[harmonic transition-state theory on r²SCAN+rVV10//rev-vdW-DF2] MoBr₄(ads) → MoBr₃(ads) + Br(ads) on Mo(110) at a Br precoverage of 5.3 nm⁻², 1.12 nm² cell (remark: the same calculation in rev-vdW-DF2 missed its lab check on clean surfaces' barriers; the layer rearranges into a higher form than its reference, and a lower one may exist; the barrier may be too high, as the path starts above the reactants' lowest state; no saddle, and the path may rise further): log10 of the reverse rate constant in s⁻¹ at 300 °C, per site at unit coverages = 2.0
[r2SCAN] amorphous InGaZnO4 of low density (5.24 g/cm³), O atom (bonded to 2 In, 1 Ga and 1 Zn; to 2 In and 2 Zn without the defect; 2.02 Å from the defect) at an O vacancy holding one H (charge +1; as H on metal; the missing O was bonded to 2 In and 1 Ga; nearest metals In at 2.0 Å, Ga at 2.0 Å, In at 2.1 Å, Ga at 3.0 Å and In at 3.5 Å) (remark: not checked against measurements; a learned potential made the glass; without the cell's charged background, about 0.2 eV higher per unit of positive charge; with the core hole its sign may differ): O 1s BE shift (initial state only) vs. mean O BE of the defect-free film = 0.32 eV, ΔEB(O 1s, initial state) with respect to the same site in the defect-free cell = 0.56 eV
[r2SCAN] monoclinic hafnia [#14], Si(Hf)–Hᵢ pair, charge -1: net Bader charge of one oxygen atom located 3.7 Å from the centre of the defect = -1.28 e, net Bader charge of one oxygen atom located 3.8 Å from the centre of the defect = -1.36 e, net Bader charge of one oxygen atom located 4.3 Å from the centre of the defect = -1.29 e
[r2SCAN] wurtzite gallium(III) nitride, Nᵢ defect, charge 0, Cs symmetry, local vibrational mode: the 4th highest of 4, in a phonon gap (remark: its lab check passed, but had no case like this): harmonic frequency = 358 1/cm, harmonic vibrational frequency with the defect's ¹⁴N replaced by ¹⁵N = 355 1/cm
[HSEsol] diamond cubic Si [Fd-3m], Y on Si's site, in its lowest form at each charge: relaxation volume in charge state -1 with the Fermi level at the valence band maximum = 8.1 Å³, relaxation volume at charge -1, Fermi level at the bottom of the conduction band = 10.8 Å³, sensitivity of the defect formation energy to biaxial tensile strain in the (001) plane, charge state -1, electron chemical potential at the VBM = -63 meV/%, lowest slope of formation energy vs. tensile strain among defect orientations, uniaxial stress along [110], charge -1, Fermi level at the valence band maximum = -36 meV/%, max ∂E_form/∂ε for [110] uniaxial stress, tension positive, maximum taken over orientations, charge state q = -1, εF = VBM = -22 meV/%
[r²SCAN+rVV10] NH₂/NH-terminated amorphous Si₃N₄ (4.3 NH₂/nm², 4.3 NH/nm²), reaction N-H* + SiMe2(tBu)(NMe2) → N-SiMe2(tBu)* + HNMe2 (SiMe2(tBu)(NMe2) = (tert-butyl)(dimethylamino)dimethylsilane), 1.16 nm² cell (remark: one patch of a glass that a learned potential made; the slab has a lower form): dTS(H–N) of the bond formed in the reaction = 1.08 Å, dTS(Si–N) of the bond formed in the reaction = 2.31 Å, N–H separation at the saddle point for the bond that breaks = 1.63 Å, Si–N separation at the saddle point for the bond that breaks = 1.92 Å, lower bound for the imaginary normal-mode frequency of the first-order saddle point = 141 1/cm, zero-point energy correction to the transition-state energy relative to the separated reactants = 0.07 eV
[r²SCAN+rVV10] amorphous fluorinated silicon oxide (SiOF) with 7 at.% fluorine (simulation cell Si₃₆F₈O₆₈), reaction Si-F + H2 → Si-H + HF of one molecule with one Si-F bond, at one 1.59 Å bond picked as typical, with the attacked Si bonded to 1 F and 3 O, and the leaving F to 1 Si, before the molecule comes (remark: the glass is a bond-switching model): net atomic charge on the attacked Si (Bader) = 3.28 e, leaving F Bader charge = -0.85 e
[PBE0-D3(BJ) on r²SCAN+rVV10 geometries] hydrogenated amorphous carbon (a-C:H, 36 at.% H, C₉₆H₅₄ cell), reaction C=C + HF → C(F)-CH of one molecule with one C=C bond, at one 1.35 Å bond picked for a low transition state, with the attacked C bonded to 3 C, and the double bond's other C to 3 C at angles of 109° and 115° to the bond (remark: the glass is a bond-switching model): computed HOMO–LUMO gap at Γ of the initial molecule-free cell = 3.52 eV, computed Eg(Γ) of the cell in the reactant complex = 3.50 eV, computed Γ-point band gap of the cell at the transition state = 2.17 eV, computed Γ-point band gap of the product supercell = 3.55 eV
[HSE06] ferroelectric LN, Naᵢ defect, with the pure elements as reservoirs (remark: a lower state may be missing; the guest may have taken a host atom's site; not checked against measurements): E_form (EF at midgap) = -1.49 eV, energetically most favorable charge state, Fermi level halfway between VBM and CBM = 1 e, E_f(q = +1, EF = E_VBM) = -4.10 eV
[B2GP-PLYP-D3(BJ)//ωB97X-D3(BJ)] gas-phase dissociative ionization e⁻ + CoCp(CNMe) → Co(CNMe)⁺ + Cp + 2 e⁻, CNMe: methyl isocyanide (remark: not checked against measurements): 0 K thermochemical threshold energy = 9.61 eV
[a collision-limit estimate on ωB97M(2)//PBE0-D3(BJ)] the gas-phase reaction Sb(OSiMe3)3 → Sb(OSiMe3)2 + OSiMe3 (remark: not checked against measurements): upper limit of log10 k∞ (k∞ in s⁻¹) at 200 °C = -24.0, upper limit of log10 k∞ (k∞ in s⁻¹) at 300 °C = -16.1, upper limit of log10 k∞ (k∞ in s⁻¹) at 400 °C = -10.6
[RPBE ΔSCF on r²SCAN+rVV10 geometries] clean (111) surface of rhodium, C atom (in CH3; bonded to 3 H, and to 3 Rh of the surface) of reacted GaMe3 (split into CH3Ga (on Rh) and 2 × CH3 (on Rh)), coverage 1.01 per nm² (remark: not checked against measurements; other products may be lower): work-function-corrected C 1s BE shift (adsorbate-free surface Φ added) relative to C coordinated to 3 H and one Ga in trimethylgallium (TMG) vapor = -0.44 eV
[optB88-vdW//r²SCAN+rVV10] amorphous SiO2 with 4.1 OH per nm², reaction OctPO3H2 → C8H18O3P* + H* (by O-H scission, opening one of the surface's Si-O bonds; OctPO3H2 = octylphosphonic acid), 2.90 nm² cell (remark: r2SCAN+rVV10 missed its lab check on barriers; a lower path may exist; one patch of a glass that a learned potential made; the slab has a lower form): ETS − EIS, with the adsorbed state as initial state (IS) = 0.77 eV, ETS − E(separated reactants) = -1.26 eV
[RPBE] interstitial F at the coincidence interface of RuAl(110) with Ti-terminated TiN(111), one solute atom per 1.64 nm², matched at 13:21 surface cells, rotated by 11.3°, TiN strained by 1.7% and -1.2% (remark: not checked against measurements; an idealized interface, with no sites tried inside the TiN): E_seg at the most stable site, relative to a bulk RuAl interstitial site (negative = bound) = -2.81 eV
[r²SCAN-D4/SMD//B3LYP-D4] aqueous Ge-H bond oxidation with AcOOH as the oxidant in the Ge(SiH₃)₂F-H cluster used to model SiGe, 3 further explicit waters, etchant at 1 mol/L, an alternative to the lowest path found, one-step oxidation (remark: this method missed its lab check; ωB97M-V's barriers for Ge and SiGe are far above those from measured etch rates): ΔG‡ at 25 °C (maximum rise in G from the reactants or any prior minimum) = 64.3 kJ mol⁻¹
[scalar-relativistic MP2] neutral Na atom interacting with a neutral Br atom in vacuum, lowest electronic state found, spin-unrestricted (remark: unlike r2SCAN's): net unpaired electron count at an internuclear distance of 0.3 Å = 0.00
[r2SCAN] hexagonal PtPb, r2SCAN structure: product of bulk resistivity and electron mean free path for current along a, with constant mean free path = 8.68 ×10⁻¹⁶ Ω m², ρλ along the c axis at constant λ = 15.8 ×10⁻¹⁶ Ω m², resistivity × mean free path (constant MFP, based on direction-averaged conductivity) = 10.2 ×10⁻¹⁶ Ω m²
[TASK] interstitial O near the interface of amorphous Al2O3 on amorphous InGa3Zn2O8, 2.9 Å into the amorphous Al2O3 from interface 2, bonded to 2 O at charge +2, bonded to 3 Al at charge -2 (remark: one site in one model; the same calculation in HSE06 missed its lab check): (0/-2) charge transition level above the VBM of amorphous InGa₃Zn₂O₈ = 1.31 eV
[rev-vdW-DF2] O adatom overlayer on Ru(101̄5), 1.35 nm² cell (remark: the surface itself rearranges): eΦ at an adsorbate coverage of 21.4 per nm² = 6.76 eV, Bader net charge per adsorbed species (mean) at 21.4/nm² = -0.75 e
[r²SCAN on r²SCAN+rVV10 geometries] a-SiBCN containing 8 at.% H (Si₂₈B₂₄N₅₄C₈H₁₀ cell), reaction Si-C + NH3 → Si-NH2 + H-C of one molecule with one Si-C bond, lowest found in a search over such bonds (remark: the same calculation in r2SCAN+rVV10 missed its lab check on reaction energies; the glass is a bond-switching model; this glass's gap and easiest reactions may be those of defects; the attacked bond doesn't fully break): E(product) − E(empty glass) − E(free molecule) = -2.28 eV
[DLPNO-CCSD(T)/CBS//B3LYP-D4 plus ωB97M-V/SMD solvation] H₃O⁺-mediated Si–O bond hydrolysis in Si(OSiH₃)F₂–OSiH₃ (SiO₂ cluster model) in aqueous solution, 3 further explicit waters, etchant at 1 mol/L, associative path (remark: this method missed its lab check; the change with temperature is unreliable; probably too high, as the hydronium must stay beside the bond): log10 of the per-bond transition state theory rate in s⁻¹ at 80 °C in 1 M etchant = -2.4, log10 of the per-bond transition state theory rate in s⁻¹ at 160 °C in 1 M etchant = -1.6
[PBEsol ΔSCF on HSE06 geometries] a-Al₂O₃-coated a-InGaZn₄O₇, O atom (bonded to 2 Al at 1.84 to 1.94 Å and 2 Zn at 2.04 to 2.09 Å; 3.1 Å from the defect's centre; 0.1 Å into the amorphous Al2O3 from the interface) at C on O's site with added H (charge 0; spin moment 1 μB; 1.4 Å into the amorphous InGaZn4O7 from the interface) in a stack (remark: atoms' shifts narrowly missed their lab check; one small model of the interface; the mean of any spin-split line; includes a wider rearrangement of the stack; a lower structure may be missing): change in the same atom's O 1s binding energy on introducing the defect = -0.07 eV
[HSE06 + Boltzmann transport with a constant mean free path] NiSb2 [Pnnm], r2SCAN structure, axes c < a < b (remark: the same calculation in r2SCAN missed its lab check; the mean Hall coefficient's sign depends on the scattering that is assumed): 295 K ordinary Hall coeff. (low field, B along a, − for electrons, + for holes) = -1.23 ×10⁻¹⁰ m³/C, ordinary low-field Hall coefficient RH for B ∥ b at 295 K (negative for electrons) = 1.63 ×10⁻¹⁰ m³/C, ordinary weak-field Hall coefficient at 295 K with the field along the c axis (negative for electron-like carriers) = -3.65 ×10⁻¹⁰ m³/C, orientationally averaged weak-field ordinary Hall coefficient at 295 K = -1.09 ×10⁻¹⁰ m³/C
[r²SCAN with spin–orbit coupling] YPtAl [#62], r2SCAN structure, axes b < a < c: vF (Fermi-surface average) = 4.50 ×10⁵ m/s